Q: What does scalar-relativistic r2SCAN give for an isolated pair of neutral Br atoms (lowest electronic state found, classical scattering by the repulsive part of the potential, Br striking Br at rest, by laboratory energy) (remark: not checked against measurements)?
A: The S$_{n}$(E = 200 eV) is 448 eV Å², the S$_{n}$(E = 600 eV) is 819 eV Å², the S$_{n}$(E = 2000 eV) is 1450 eV Å² and the S$_{n}$(E = 6000 eV) is 2290 eV Å².

Task: estimate the scalar-relativistic r2SCAN result for an isolated Mg⁰–Hg⁰ atom pair (lowest electronic state found, classical scattering by the repulsive part of the potential, Hg striking Mg at rest, by laboratory energy) (remark: not checked against measurements).
Answer: S$_{n}$(E = 925 eV) 722 eV Å², S$_{n}$(E = 2776 eV) 1310 eV Å², S$_{n}$(E = 9253 eV) 2220 eV Å² and S$_{n}$(E = 27759 eV) 3340 eV Å²

Task: estimate the scalar-relativistic r2SCAN result for an isolated Zn⁰–Tc⁰ atom pair (lowest electronic state found, classical scattering by the repulsive part of the potential, Tc striking Zn at rest, by laboratory energy) (remark: not checked against measurements).
Answer: S$_{n}$(E = 250 eV) 494 eV Å², S$_{n}$(E = 749 eV) 921 eV Å², S$_{n}$(E = 2498 eV) 1690 eV Å² and S$_{n}$(E = 7493 eV) 2770 eV Å²

Task: estimate the scalar-relativistic r2SCAN result for an isolated K⁰–Ba⁰ atom pair (lowest electronic state found, classical scattering by the repulsive part of the potential, Ba striking K at rest, by laboratory energy) (remark: not checked against measurements).
Answer: S$_{n}$(E = 451 eV) 807 eV Å², S$_{n}$(E = 1354 eV) 1400 eV Å², S$_{n}$(E = 4512 eV) 2280 eV Å² and S$_{n}$(E = 13537 eV) 3370 eV Å²